Simulation summary

With PBEsol, we obtain for a 2-atom Mo cluster on Si(100)-(2×1), with one F on each dimer atom (lowest form found, including any reaction with the surface) (remark: the same calculation in r2SCAN+rVV10 missed its lab check; an atom lies within the surface; it reacts with the surface, and a lower structure may well be missing) an E$_f$/atom, referenced to the bulk metal of 2.26 eV and an average energy per atom needed to remove all atoms of the cluster from the surface to vacuum as free atoms of 4.86 eV.
Calculations on HCN adsorbed on Ru(0001) precovered with 9.8 CH per nm² (1.02 nm² cell) with rev-vdW-DF2 yield a smallest bond length between C of the adsorbate and Ru of the surface of 2.08 angstrom, a smallest bond length between N of the adsorbate and Ru of the surface of 2.00 angstrom, a d_C–H of the adsorbed species of 1.10 angstrom and a d_C–N of the adsorbed species of 1.32 angstrom.
Calculations on interstitial C at the 1/2⟨111⟩ screw dislocation in W in Im-3m (Burgers vector 1/2⟨111⟩, line along ⟨111⟩, one defect per 8.2 Å of line) with PBEsol (remark: the same calculation in r2SCAN missed its lab check) yield a defect–dislocation binding energy, positive for attraction of 1.72 eV.
With r2SCAN with semicore states, we obtain for a Ga atom (bonded to 4 O at 1.82 to 1.89 Å) in amorphous Ga-Zn oxide (Ga:Zn = 2:1) (defect-free, quenched sample 2) (remark: such values missed their lab check; a learned potential made the glass) a quadrupole interaction constant C_Q of the ⁷¹Ga nucleus of 20.9 MHz.
With r2SCAN, we obtain for I on a lattice site in cubic Rh (metallic rhodium) in #225 a relaxation volume V$_{rel}$ calculated with a supercell of 216 lattice sites of 8.1 Å^3, a nearest defect atom–Rh distance of 2.75 angstrom and a Q$_{Bader}$(I), defect atom of 0.26 e.
With r2SCAN ΔSCF, we obtain for a vacancy of O next to a vacancy of O in MgO in Fm-3m (charge 0, atom: Mg with 4 O at 2.10 to 2.12 Å, 2.1 Å from the defect) (remark: such values missed their lab check, which had only other elements; the frozen core may make Mg's shifts 10 to 20% too large) a Mg 2p XPS chemical shift relative to the defect-free host of -0.72 eV, an initial-state term of ΔE$_B$(Mg 2p) (defective minus perfect crystal) of -0.05 eV and a ΔE$_B$(Mg 2p) due to final-state effects (vs. the pristine host) of -0.67 eV.
With r2SCAN-D4//ωB97X-D3(BJ), we obtain for the gas-phase dissociative electron attachment e⁻ + HfMe(NMe2)2 → HfMe(NMe2)⁻ + NMe2 (remark: not checked against measurements) a thermochemical threshold E$_{th}$(0 K) of 3.65 eV.
With HSE06 band edges on the r2SCAN+rVV10 line-up, we obtain for the TiN/Zn$_{0.67}$Mg$_{0.33}$O/TiN stack in short circuit ((0001)-oriented wurtzite film, Ti-terminated (111) electrodes) (monodomain film with 8 cation planes, chemically ordered with the minority cation in zigzag chains, lattice mismatch taken up by straining the rocksalt TiN) (remark: this method missed its lab check; the electrode is strained by up to 6.1%; an interface reacted; carriers spilled into the film in r2SCAN+rVV10, so barriers and fields reflect a pinned band edge, not the interface) a Schottky barrier for electrons Φ$_{Bn}$ (P away from the contact) of -0.82 eV, a conduction-band offset from the electrode Fermi level (P toward the interface) of 0.79 eV, a depth of the valence-band maximum below the electrode Fermi level (P away from the interface) of 4.25 eV and a hole barrier Φ$_h$ at the interface with positive bound polarization charge of 2.64 eV.
Calculations on the etch step (*O)2SiF2 + HF(g) → (*O)SiF3 + *OH (HF breaking the Si-O back bond; once the site has reacted with 1 HF) on F-terminated α-cristobalite SiO$_2$(101) (4.9 F nm⁻²) (A$_{cell}$ = 1.63 nm²) with RPBE//r2SCAN+rVV10 (remark: r2SCAN+rVV10 missed its lab check on barriers) yield an activation barrier relative to the adsorbed reactants of 1.19 eV, a saddle-point energy relative to the separated-reactant asymptote of 1.28 eV, a reverse barrier of 1.14 eV and an overall reaction barrier, taken as the greatest climb from any state to one after it of 1.28 eV.
With r2SCAN, we obtain for diffusion of interstitial H in anatase titania in #141 (path: the lowest for long-range travel within one plane, charge +1) (remark: a rival form or path lies close; not checked against measurements) a lowest principal value of the migration dipole tensor, P$_{saddle}$ − ⟨P$_{ground}$⟩ with the ground state averaged over its orientations (positive when it dilates the lattice) of 0.3 eV, a second-largest eigenvalue of the migration dipole tensor P$_{sad}$ − ⟨P$_{gs}$⟩, ground state averaged over its orientations, positive sign for dilation of 0.3 eV and a ΔP$_{max}$, largest principal elastic dipole of the transition state after subtracting the orientation-averaged ground-state dipole (positive for dilatation of the crystal) of 3.4 eV.
Calculations on the surface reaction CH$_3$CH$_2$CH$_2$_ads → CH$_3$CH$_2$CH_ads + H_ads on TiN(100), N/Ti termination with harmonic transition-state theory on r2SCAN+rVV10//rev-vdW-DF2 (remark: the same calculation in rev-vdW-DF2 missed its lab check on barriers) yield a 200 °C forward rate constant, log10(k/s⁻¹) of -9.4, a 300 °C forward rate constant, log10(k/s⁻¹) of -5.7, a 400 °C forward rate constant, log10(k/s⁻¹) of -3.1 and a log10 of the site-normalized backward rate constant in s⁻¹ at unit coverages, 300 °C of 6.1.
With r2SCAN, we obtain for an O atom (bonded to 2 In and 1 Ga; 2.09 Å from the defect) at an O vacancy holding one H (charge -1; as H on metal; the missing O was bonded to 3 In and 1 Ga; nearest metals Ga at 1.6 Å, In at 1.7 Å, In at 2.3 Å, In at 2.5 Å and Ga at 3.7 Å) in a-InGaZnO (In:Ga:Zn = 3:2:1) (remark: such values missed their lab check; a learned potential made the glass; it may ionize in a larger cell; metals trap two of the electrons, and in HSE06 such forms are almost never as stable as charge +1) a ¹⁷O QCC (C_Q) of 5.41 MHz and a η (EFG) of 0.09.
With rev-vdW-DF2, we obtain for dissociation of adsorbed CH$_3$ into CH$_2$* and H* on Si-terminated t-WSi$_2$(112) (tetragonal) (remark: the surface itself rearranges) a C-H bond length in the transition state (breaking bond) of 1.68 angstrom, a magnitude of the imaginary vibrational wavenumber at the saddle point, slab kept rigid of 820 cm⁻¹, a net adsorbate charge at the transition state from Bader analysis of -1.09 e and a ZPE correction to the forward barrier of -0.14 eV.
Calculations on a W interstitial in monoclinic hafnium dioxide in #14 (charge +3, spin 1/2, about C1 symmetry, nucleus: W with 7 O at 2.03 to 2.28 Å and 1 Hf at 2.52 Å, part of the defect and with the most spin) with DD-PBE0 on HSE06 geometries (remark: transition-metal guests' couplings missed their lab check; the orbital term is left out, and may be large; the isotropic part lacks core polarization) yield an anisotropic ¹⁸³W hyperfine coupling constant b (A∥ = a + 2b) of 28.2 MHz.
With PBE0-D3(BJ)/SMD//B3LYP-D4, we obtain for HF$_2$⁻-induced Si–O bond scission in Si(OSiH$_3$)(CH$_3$)$_2$–OSiH$_3$ (low-k OSG cluster model) in aqueous solution (with 3 extra explicit water molecules and 1 M etchant, via an associative route) (remark: this method missed its lab check) a ΔG of the reactant complex vs. separated reactants (25 °C) of 32.5 kJ mol⁻¹, a Gibbs free energy of the first transition state (Si-F bond formation) relative to the separated reactants at 25 °C of 86.8 kJ mol⁻¹, a ΔG(separated reactants → intermediate adduct) at 25 °C of 66.0 kJ mol⁻¹, a ΔG(TS2, Si–O cleavage + H transfer) vs. separated reactants at 25 °C of 78.6 kJ mol⁻¹ and a product-complex free energy at 25 °C, referenced to the free reactants of 35.8 kJ mol⁻¹.
Calculations on the reaction C2H3O2* + H2O → AcOH + OH* at a full inhibitor layer of acetic acid (bound by AcOH + OH* → C2H3O2* + H2O; 3.4 per nm²) on amorphous WO3 with 4.1 OH per nm² (a model of tungsten's native oxide) (1.46 nm² cell) with optB88-vdW//r2SCAN+rVV10 (remark: r2SCAN+rVV10 missed its lab check on layers' densities and losses; one patch of a glass that a learned potential made; other bonds change too) yield a final-state energy with products adsorbed, relative to reactants at infinite separation of -0.94 eV, a reaction energy to the fully separated products, referenced to the separated reactants of -0.35 eV and a ΔE$_{des}$ (gaseous product) of 0.59 eV.
With r2SCAN with semicore states, we obtain for an O atom (bonded to 4 Zn at 1.92 to 2.04 Å) in amorphous In-Zn mixed oxide with a molar In-to-Zn ratio of 1:3 (quenched structure 1, no defects) (remark: such values missed their lab check; a learned potential made the glass) a ¹⁷O QCC (C_Q) of -1.44 MHz.
With r2SCAN, we obtain for a Zn atom (bonded to 5 O; 3.40 Å from the defect) at an O vacancy holding one H (charge -1; as H on metal; the missing O was bonded to 1 In, 1 Ga and 1 Zn; nearest metals In at 1.7 Å, Ga at 1.8 Å, Zn at 2.1 Å, Zn at 2.8 Å and Ga at 3.1 Å) in amorphous InGaZnO$_4$ generated with a cooling rate of 3 K/ps (remark: such values missed their lab check; a learned potential made the glass; metals trap two of the electrons, and in HSE06 such forms are almost never as stable as charge +1) a ⁶⁷Zn quadrupole coupling C_Q (eQV_zz/h) of -17.0 MHz and a η (EFG) of 0.54.
Calculations on a surface Mo atom (bonded to 10 Mo; level with the surface's top heavy atom; one of 16 alike) of bare Mo(110) with r2SCAN on r2SCAN+rVV10 geometries yield a ground-state q$_{Bader}$(Mo) of -0.06 e and a Bader charge of Mo with the core hole (hole charge included) of -0.49 e.
With r2SCAN, we obtain for Cu diffusion by exchange with a vacancy in hexagonal V$_2$AlC (vanadium aluminum carbide) in #194 (replacing aluminum, with an aluminum-site vacancy as its partner) (remark: not checked against measurements; activation energies built on it missed their lab check) a migration energy in the (001) plane of 0.88 eV and an energy of the highest solute–vacancy exchange transition state above the lowest-energy solute–vacancy pair of 0.82 eV.
With scalar-relativistic CCSD(T), we obtain for an isolated pair of neutral Tc and W atoms (lowest electronic state found, relative to the separate atoms) (remark: not checked against measurements; lacks spin-orbit coupling, which matters here) an E$_{int}$ at R = 2 Å of -3.833 eV.
Calculations on dissociative electron attachment to gas-phase Cu(OH) giving Cu⁻ + OH with CCSD(T)//ωB97X-D3(BJ) (remark: not checked against measurements) yield a thermochemical threshold E$_{th}$(0 K) of 2.01 eV.
Calculations on an unsupported 8-cation-layer (101) slab cleaved from ferroelectric o-ZrO$_2$ (Pca21) (P along c, 1 Cl⁻ added to the P+ surface and 1 H⁺ to the P− surface per 37 Å²) with r2SCAN+rVV10 (remark: not checked against measurements) yield a relaxation of the metal-layer spacing d_7,8 compared with the bulk crystal (first layer on the positive side of the polarization) of -10.6 %.
With r2SCAN+rVV10, we obtain for polar orthorhombic (Pca21) HfO2 with La on 6.25% of the cation sites and compensating vacancies on 1.56% of the O sites ((111) film at -3% biaxial strain, one quasi-random Hf30La2O63 cell, single domain, axis 1 the long one and 3 along the polarization as counted from fluorite) (remark: not checked against measurements) an effective piezoelectric coefficient d$_{33}$,f of a clamped film along the film normal of -6.91 pm/V.